Calculated properties

Ta4MoSSe9 in R3m, No. 160, neutral S_{Se} center (site 1 of 9), 45-atom cell by r2SCAN+D3(BJ) -> density of states within about 0.4 eV of the Fermi level 0.521 states/eV per atom
(100)-oriented Sr3Au2In7 surface in C2/m, No. 12, 10.0 Å film by r2SCAN+rVV10 -> density of states within about 0.2 eV of the Fermi level 0.487 states/eV per atom
CoNi3Cu2, thin film exposing the (0001) face, about 12 Å thick, with Pd for the outermost Ni by DFT-PBEsol -> mean distance to the nearest neighbour 2.444 Å, height between the outermost atoms 10.49 Å, distance from a replaced site to the nearest atom of the rest of the film 2.469 Å
(100)-oriented MgY2Cu2 surface in P4/mbm, No. 127, 3.8 Å film by DFT (r2SCAN) -> work function 3.03 eV
In2Ga5AlP8 in P3m1, neutral P vacancy (site 6 of 8), 48-atom cell, from the pure elements by r2SCAN+D4 (remark: doubtful: it includes the strain energy of another functional's geometry) -> formation energy 3.66 eV
CoNiB2 in Pmc21 by PET-OMat-S (machine-learned potential) -> shear modulus (Hill average) 119.2 GPa, Young's modulus (Hill average) 312.8 GPa, highest zone-centre vibration of the computed cell 721.7 cm⁻¹, energy of mixing from CoB and NiB in the Pnma structure -3.013 meV/atom, Poisson's ratio (Hill average) 0.313, longitudinal speed of sound in a polycrystal 7.722 km/s
Ta2NbVN4 in Pmm2, No. 25, P_{N} center (next to 1 Nb, 3 Ta and 2 V), 1 in 16 by DFT (r2SCAN) -> density of states within about 0.4 eV of the Fermi level 0.116 states/eV per atom
(100)-oriented HfCo2Ga5 surface in I4/mmm, No. 139, 7.8 Å film by DFT-PBEsol -> net magnetic moment 0.00 μB per atom
VO2(R), Co_{V} center, 25% Co by DFT-PBEsol -> lattice constant a 4.491 Å, lattice constant c 2.769 Å, mean distance from the doped site to its 6 nearest neighbours 1.891 Å, change in volume per atom -3.128 %
Ag6Cu5Al in Amm2, No. 38, neutral V_{Ag} center (next to 6 Ag and 6 Cu), 36-atom cell by DFT (r2SCAN) -> mean outward shift of the defect site's first shell of neighbours -0.072 Å, largest shift of a host atom 0.316 Å
Ac4Ag4O4SeS3 in I4mm, No. 107 by DFT (r2SCAN) -> hole mass (harmonic mean over directions) 0.563 m_e
cubic Mo4GaSe8, Zn_{Ga} center, 1 in 4 by DFT (r2SCAN) -> substitution energy 0.24 eV
Ti2Ru in Cmcm, No. 63, neutral Ti_{Ru} center, 36-atom cell by mBEEF -> density of states within about 0.4 eV of the Fermi level 0.816 states/eV per atom
PdPtGe in I-4m2, No. 119, Co_{Pt} center, 12.5% Co by hybrid DFT (HSE06) -> density of states within about 0.4 eV of the Fermi level 0.312 states/eV per atom
TaNbVC2 in R3m, No. 160, P_{C} center (next to 3 Ta and 3 V), 1 in 14 by r2SCAN+SOC -> density of states within about 0.4 eV of the Fermi level 0.454 states/eV per atom
Ba2Au4In3Sb in P-4m2, No. 115 by DFT-PBEsol (remark: doubtful: it relaxed to a cell whose proportions differ from the given one's by over 8%) -> density of states within about 0.4 eV of the Fermi level 0.530 states/eV per atom